First-principles data

Q: What does PBEsol give for AlSc$_3$O$_6$ (Cmc2$_1$)?
A: The calculated largest energy gap near the Fermi level is 4.161 eV and the calculated energy gap between occupied and unoccupied states is 4.161 eV.